Computed values

Zn$_{2}$LaBaSr$_{8}$ (space group I4/mmm) / r²SCAN+SOC / cell volume per atom: 45.6 Å³ per atom
Ti$_{3}$N (space group R-3c) / vdW-DF2 / cell volume per atom: 14.5 Å³ per atom
Cu$_{3}$Ba$_{2}$S$_{5}$ (space group Cmmm) / HSE06 / cell volume per atom: 24.3 Å³ per atom
GaCoRuHf (space group F-43m) / HSE06 / cell volume per atom: 14.2 Å³ per atom